First-principles data

r2SCAN, by a search for non-collinear orders gives O7Ru2Y2 pyrochlore a total magnetization from a noncollinear calculation of 0.00 μB per formula unit. r2SCAN, by a search for non-collinear orders predicts that MnNbSi (P-62m) has a total magnetization from a noncollinear calculation of 0.00 μB per formula unit. r2SCAN+rVV10, by a search for non-collinear orders predicts that pyrochlore Mn2O7Y2 has a total magnetization from a noncollinear calculation of 6.00 μB per formula unit. r2SCAN, by a search for non-collinear orders predicts that FeGaMn4 (C2/m) has a total magnetization from a noncollinear calculation of 0.00 μB per formula unit.